| Crystal | Space group | Case | Theory | Remark | Result |
|---|---|---|---|---|---|
| AlI3* → AlI2* + I* on Al3Ta(110), Al-terminated, 8.6 CH3O nm⁻² precoverage | - | 1.4 nm² cell | harmonic transition-state theory on r2SCAN+rVV10//rev-vdW-DF2 | the same calculation in rev-vdW-DF2 missed its lab check on clean surfaces' barriers; the layer has a lower arrangement that the search missed; the surface itself rearranges; only an estimate, as no saddle converged; may be too fast, as any rise to the separated fragments isn't counted | log10 of the reaction probability per collision from the gas (300 °C, if the layer doesn't block it) -8.0 |
| zircon-type HfSiO4 | - | complex formed by a vacant oxygen site and a lanthanum substitutional on hafnium, charge +1, atom: Hf with 7 O at 2.03 to 2.40 Å, 2.5 Å from the defect | r2SCAN meta-GGA | - | Bader charge of Hf (ground state) 2.71 e; change in the Bader charge of Hf (from the perfect crystal) -0.03 e |
| low-density a-SiO2 | - | reaction Si-O + NH3 → Si-NH2 + H-O of one molecule with one Si-O bond, at one 1.63 Å bond picked for a low transition state and for a low product, with the attacked Si bonded to 4 O, and the leaving O to 2 Si at an angle of 160° to the bond | transition-state theory on r2SCAN+rVV10 | not checked against measurements; the glass is a bond-switching model; no tunnelling or back reaction | log10 of the prefactor in s⁻¹ (including the zero-point term, 25 °C) 13.9; log10 of the rate constant in s⁻¹ (once the molecule is beside the bond, 400 °C) 2.6; log10 of the rate per bond in s⁻¹ (in equilibrium with the gas at 1 bar, 400 °C) 0.1; log10 of the prefactor in s⁻¹ (including the zero-point term, 400 °C) 13.2; log10 of the rate constant in s⁻¹ (once the molecule is beside the bond, 900 °C) 7.0; log10 of the rate per bond in s⁻¹ (in equilibrium with the gas at 1 bar, 900 °C) 2.2 |
| AlN(0001) with 0.75 F per top-layer Al atom | - | N atom (bonded to 2 C and Hf; one of 2 alike) of intact adsorbed Hf(NMe2)4, coverage 1.00 per nm² | HSE06 ΔSCF on r2SCAN+rVV10 geometries | not checked against measurements; the slab has an unscreened polarization field; partly dissociated, with a bond stretched by over 18%; a bond of the surface opens | core-level N 1s binding-energy shift (relative to N bonded to 2 C and Hf in gaseous Hf(NMe2)4) 0.51 eV |
| amorphous 2:1:3 indium-gallium-zinc oxide | - | O atom (bonded to 1 In, 1 Ga and 1 Zn; 3.79 Å from the defect) (the higher in coupling of 2 such) at interstitial H (charge +1; as a hydroxyl; nearest metals Zn at 2.5 Å, Zn at 2.5 Å, Zn at 2.6 Å, In at 2.7 Å and In at 3.2 Å) | HSE06 on r2SCAN geometries | such values missed their lab check; a learned potential made the glass; includes a lasting rearrangement of the glass | quadrupole coupling C_Q of ¹⁷O 5.30 MHz |
| the aqueous reaction S(O)2(OH)(OOH) + SiH3(GeH3) → H2SO4 + GeH2(OH)(SiH3) | - | undissociated molecules at 1 mol/L in pure water, no explicit solvent | LC-ωPBE-D3(BJ)/SMD//B3LYP-D4 | checked against only a few measurements | Gibbs energy of reaction at 25 °C -377.6 kJ/mol |
| CdTe | - | cadmium divacancy, in its lowest form at each charge | HSE06 hybrid DFT | the pair may not be bound; not checked against measurements | transition level above the valence band top at a hydrostatic volume change of -1.5% (-2/-3) 1.326 eV; transition level above the valence band top at a hydrostatic volume change of +1.5% (-2/-3) 1.417 eV; transition level above the valence band top at -2% biaxial strain in the (001) plane in the most favourable orientation (-2/-3) 1.346 eV; transition level above the valence band top at +2% biaxial strain in the (001) plane in the most favourable orientation (-2/-3) 1.356 eV; transition level above the valence band top at -1% strain under uniaxial stress along [110] in the most favourable orientation (-2/-3) 1.348 eV; transition level above the valence band top at +1% strain under uniaxial stress along [110] in the most favourable orientation (-2/-3) 1.367 eV |
| cubic Y2O3 | Ia-3 | complex formed by a hafnium substitutional on yttrium and an aluminum substitutional on yttrium, charge 0, C1 symmetry, local vibrational mode: the 2nd highest of 2 found about its light atoms, mainly a stretch of O-Al | HSE06 at r2SCAN's lattice | its lab check passed, but had no case like this | harmonic wavenumber 667 cm-1 |
| bare alpha-MoO3(010) | - | ligand transfer O* + CH3COCl → O-CO(CH3)* + Cl*, which hands Cl to a top Mo atom (originally bonded to 6 O), 1.29 nm² cell | ωB97M-V//r2SCAN+rVV10 | not checked against measurements; the slab may be too thin | activation barrier (from the adsorbed state) 1.61 eV; transition-state energy (relative to the separated reactants) 1.20 eV; reverse barrier 0.68 eV; overall barrier (largest rise from any state to a later one) 1.61 eV |
| reaction Ni(EtCp)2* → Ni(cyclo[C(CHCH3)CHCHCHCH])(EtCp)* + H* on Ni/Si-terminated NiSi(111) precovered with 1.3 (EtCp) per nm² | - | 1.54 nm² cell | r2SCAN+rVV10//rev-vdW-DF2 | the same calculation in rev-vdW-DF2 missed its lab check on clean surfaces' barriers; any barrier to entering the layer is left out | energy of the transition state relative to the gas-phase reactant -0.99 eV |
| sapphire (Al2O3) | - | complex formed by a vacant aluminum site and a hafnium substitutional on aluminum, charge -1, spin 1/2, about C1 symmetry, nucleus: O with 3 Al at 1.87 to 1.99 Å, with the most spin | HSE06 hybrid DFT | - | isotropic ¹⁷O hyperfine coupling a -53.5 MHz; axial ¹⁷O hyperfine coupling b (A∥ = a + 2b) -124 MHz; quadrupole coupling eQVzz/h of ¹⁷O -13.1 MHz; field-gradient asymmetry η 0.21; net spin on the atom (in its Voronoi cell) 0.803 electrons; net s spin on the atom (in its PAW sphere) 0.013 electrons |
| ZnO | - | molybdenum substitutional on zinc, charge +3, spin 1/2, about Cs symmetry, nucleus: Mo with 5 O at 1.79 to 2.16 Å, part of the defect and with the most spin | r2SCAN on HSE06 geometries | transition-metal guests' couplings missed their lab check; the orbital term is left out, and may be large | isotropic ⁹⁵Mo hyperfine coupling a 83.9 MHz; axial ⁹⁵Mo hyperfine coupling b (A∥ = a + 2b) 31.6 MHz |
| Nb_6 adsorbed on pristine β-Si3N4(0001) | - | lowest flat-lying form | r2SCAN+rVV10 | the surface is metastable, as it has a lower form; the flat form isn't level | shortest Nb-Nb distance within the cluster 2.50 Å; shortest distance to a surface N atom 2.00 Å; net Bader charge on the cluster 4.70 e; net Hirshfeld spin moment on the cluster 1.7 μB; adhesion energy against the free cluster frozen in this shape (positive if bound) 26.42 eV |
| amorphous In-Ga-Zn oxide (In:Ga:Zn = 3:1:2) | - | O atom (bonded to 3 In and 1 Ga; 2.76 Å from the defect) at an O vacancy (charge +2; the missing O was bonded to 1 In, 1 Ga and 1 Zn; nearest metals Zn at 1.8 Å, Ga at 2.0 Å, In at 2.6 Å, In at 3.3 Å and In at 3.4 Å) | HSE06 on r2SCAN geometries | such values missed their lab check; a learned potential made the glass; the structure isn't a minimum in HSE06 | quadrupole coupling C_Q of ¹⁷O 3.55 MHz |
| GaN | - | complex formed by interstitial fluorine and a beryllium substitutional on gallium, charge -1, spin 1/2, about Cs symmetry, nucleus: N with 3 Ga at 1.87 to 1.92 Å and 1 F at 2.05 Å, with the most spin | PBEsol on HSE06 geometries | - | isotropic ¹⁴N hyperfine coupling a 23.8 MHz; axial ¹⁴N hyperfine coupling b (A∥ = a + 2b) 33.8 MHz; quadrupole coupling eQVzz/h of ¹⁴N 2.98 MHz; net spin on the atom (in its Voronoi cell) 0.672 electrons |
| cubic diamond (C) | - | complex formed by substitutional tin and substitutional aluminum, charge 0, spin 1/2, about Cs symmetry, nucleus: Al with 9 C at 1.76 to 2.25 Å and 1 Sn at 2.32 Å, part of the defect, 1.76 Å from the atom with the most spin | DD-PBE0 on HSE06 geometries | - | quadrupole coupling eQVzz/h of ²⁷Al -13.1 MHz; net spin on the atom (in its Voronoi cell) 0.022 electrons |
| near-interface V_O, amorphous SiO2 on 1L MoS2 | - | 4.1 Å into the amorphous SiO2 from interface 1, at a site bonded to 2 Si | HSE06+D3(BJ) | one site in one model | net spin moment (charge state 0) 0.00 μB; shortest distance across the vacancy, Si-Si (charge state 0) 2.39 Å |
| gas-phase abstraction reaction of W(CH3)6 with NH2 to give W(CH2)(CH3)5 and NH3 | - | - | ωB97X-D3(BJ) | - | N-H distance (new bond in the second product) 1.01 Å; N-H Mayer bond order (new bond in the second product) 1.00; Hirshfeld charge on the N in the second product -0.33 e |
| Ru2Al3 | I4/mmm | Li solute, rich limits set by the pure elements or spontaneous vacancies, ignoring other compounds | r2SCAN meta-GGA | this method missed its lab check; this route is in doubt | equilibrium activation energy of diffusion by Ru vacancies, from its most stable site (Ru-rich) 6.74 eV; equilibrium activation energy of diffusion by Al vacancies, from its most stable site (Ru-rich) 2.98 eV; equilibrium activation energy of diffusion by Ru vacancies, from its most stable site (Al-rich) 3.62 eV; equilibrium activation energy of diffusion by Al vacancies, from its most stable site (Al-rich) 6.24 eV |
| amorphous In-Ga mixed oxide with a molar In-to-Ga ratio of 1:2 | - | O atom (bonded to 3 Ga; 3.71 Å from the defect) at interstitial H (charge -1; as a hydroxyl; nearest metals Ga at 2.5 Å, In at 2.7 Å, Ga at 2.8 Å, Ga at 3.0 Å and In at 3.1 Å) | LAK on r2SCAN geometries | such values missed their lab check; a learned potential made the glass; metals trap two of the electrons, and in HSE06 such forms are almost never as stable as charge +1 | quadrupole coupling C_Q of ¹⁷O 5.37 MHz |
| lone Sn ad-atom on Pd(111) | - | - | transition-state theory on r2SCAN+rVV10 with PBEsol's prefactor | this method missed its lab check on barriers; the slab's magnetism may be an artefact | rate per path of hopping in the easiest direction (25 °C) 7.8e+09 s⁻¹; rate per path of hopping in the easiest direction (100 °C) 2.3e+10 s⁻¹; rate per path of hopping in the easiest direction (250 °C) 8.1e+10 s⁻¹ |
| gaseous InO | - | name: indium monoxide | binary-encounter-Bethe (BEB) theory on G0W0 levels//ωB97X-D3(BJ) | not checked against measurements | electron-impact ionization rate coefficient (Maxwellian electrons, kT = 2 eV) 2.4e-16 m³/s; electron-impact ionization rate coefficient (Maxwellian electrons, kT = 3 eV) 1.7e-15 m³/s; electron-impact ionization rate coefficient (Maxwellian electrons, kT = 5 eV) 9.5e-15 m³/s; electron-impact ionization rate coefficient (Maxwellian electrons, kT = 10 eV) 4.4e-14 m³/s |
| monoclinic HfO2 | P2_1/c | complex formed by a silicon substitutional on hafnium and a silicon substitutional on hafnium, charge -1, spin 1/2, about C1 symmetry, nucleus: Si with 3 O at 1.67 to 1.70 Å, part of the defect and with the most spin | DD-PBE0 on HSE06 geometries | this charge is never the stable one; the isotropic part lacks core polarization | isotropic ²⁹Si hyperfine coupling a -1646 MHz; axial ²⁹Si hyperfine coupling b (A∥ = a + 2b) -58.9 MHz |
| Si0.5Ge0.5(100):OH,H with OH at the Si and H at the Ge of each dimer, alternating sides of the row | - | recoil ejection of Si(OH) from the surface, kick along the outward normal to the group Si(OH) as a whole, which has 3 Si-Ge bonds to the surface and whose Si lies 2.10 Å below the highest atom, 1.22 nm² cell at 0 K, one trajectory after a recoil of 7.605 eV | r2SCAN molecular dynamics | - | force pulling the Si(OH) back (at 10.3 fs) 3.53 eV/Å; force pulling the Si(OH) back (at 19.3 fs) 4.23 eV/Å; force pulling the Si(OH) back (at 32.8 fs) 2.05 eV/Å; force pulling the Si(OH) back (at 47.8 fs) 0.86 eV/Å; force pulling the Si(OH) back (at 64.3 fs) 1.01 eV/Å; force pulling the Si(OH) back (at 83.8 fs) 0.77 eV/Å |
| fluorinated m-HfO2(-111), F areal density 18.3 × 10¹⁴ cm⁻² | - | reaction Hf* + 4 F* + 4 CH3COOH(g) → Hf vacancy + Hf(CH3COO)4(g) + 4 HF(g) at a top Hf atom (originally bonded to 6 F; already out on the surface, 6.3 Å from its lattice site), in a rebuilt form of the surface, 1.31 nm² cell | rev-vdW-DF2//r2SCAN+rVV10 | r2SCAN+rVV10 missed its lab check on which materials etch; the surface has many rebuilt forms, and lower ones may exist; the surface is metastable, as it has a lower form | overall reaction energy per atom removed 2.56 eV |
| an adatom of Ni on free-standing monolayer 2H-WTe2 | - | - | HSE06 hybrid DFT | - | most stable charge with Fermi level in mid gap 0.00 e; only stable charge 0.00 e |
| (Ti, Li)-codoped rock-salt MgO (1 Ti and 2 Li replacing Mg, 16 formula units) | - | lowest arrangement found, stress-free, space group I4/mmm | DD-PBE0 on r2SCAN+rVV10 geometries | not checked against measurements | computed band gap 6.05 eV |
| amorphous 1:1:2 indium-gallium-zinc oxide | - | O atom (of a hydroxyl; neighbours Zn at 1.98 Å (which has 5 O), Zn at 2.05 Å (4 O), In at 2.33 Å (6 O); H at 1.002 Å; 1.0 Å from the defect) at interstitial H (charge +1; as a hydroxyl; nearest metals Zn at 2.2 Å, Zn at 2.4 Å, Zn at 2.5 Å, Ga at 2.5 Å and In at 2.7 Å) | LAK with a full core hole on r2SCAN geometries | such values missed their lab check; a learned potential made the glass | shift of the onset of the O K-edge absorption (relative to the same atom without the defect) 1.92 eV; shift of the centroid of the O K-edge absorption (relative to the same atom without the defect) 0.79 eV |
| a-Al2O3/a-InGa3Zn2O8 stack | - | Ga atom (bonded to 5 O at 1.85 to 2.29 Å; bonded to the added O; 1.4 Å into the amorphous InGa3Zn2O8 from the interface) at interstitial O (charge -2; 0.8 Å into the amorphous InGa3Zn2O8 from the interface) in a stack | r2SCAN ΔSCF on HSE06 geometries | atoms' shifts narrowly missed their lab check; one small model of the interface; includes a wider rearrangement of the stack; atoms move off their sites | core-level Ga 2p binding-energy shift (relative to the mean line inside the amorphous InGa3Zn2O8 without the defect) -0.62 eV |
| amorphous Ga-Zn mixed oxide with a molar Ga-to-Zn ratio of 5:1 | - | O atom (bonded to 3 Ga at 1.85 to 1.99 Å), defect-free, quenched sample 5 | r2SCAN with semicore states | such values missed their lab check; a learned potential made the glass | quadrupole coupling C_Q of ¹⁷O 6.34 MHz |
| the reaction PH3* → PH2* + H* on Co/Si-terminated CoSi2(110) | - | - | harmonic transition-state theory on rev-vdW-DF2 | this method missed its lab check on barriers | log10 of the forward rate constant in s⁻¹ (200 °C) 4.4; log10 of the forward rate constant in s⁻¹ (300 °C) 5.8; log10 of the forward rate constant in s⁻¹ (400 °C) 6.8; log10 of the backward rate constant in s⁻¹ (300 °C, per site at unit coverages) 5.6; log10 of the reaction probability per collision from the gas (300 °C) 0.0 |
| single Cl-for-S substitution at an inner site of unsupported monolayer TiS3 | - | - | r2SCAN+rVV10 | depends on the cell's size; a carrier spreads over the cell; a lower bound, as the guest's own compounds aren't counted; not checked against measurements | formation energy when neutral (Ti-rich, with Cl from Cl2 gas) -2.07 eV; formation energy when neutral (S-rich, with Cl from Cl2 gas) -0.58 eV |